{"compound": "O2 Zr1", "space_group": "Cmcm", "method": "DFT (PBE)", "enthalpy of formation [eV atom⁻¹]": -3.22, "measured": "O2 Zr1 (phase not stated): formation enthalpy = -1080 kJ/mol (298 K)"}
{"compound": "GdTe", "space_group": "Pm-3m", "method": "DFT (PBE)", "maximum atomic magnetic moment μ_max [Bohr magnetons]": 7.29, "μ_0M [T]": 1.60, "abs((N_↑ − N_↓)/(N_↑ + N_↓)) at E_F [%]": 69, "magnetic energy difference ΔE = E_other − E_FM (lowest-energy other order) [meV per magnetic atom]": 57}
{"compound": "Cl6 Li3 Y1", "space_group": "R3", "method": "DFT (r2SCAN)", "calculated bandgap [eV]": 5.58}
{"compound": "Ga1 Lu1 S2", "space_group": "P6_3/mmc", "method": "hybrid DFT (HSE06)", "calculated bandgap [eV]": 1.41}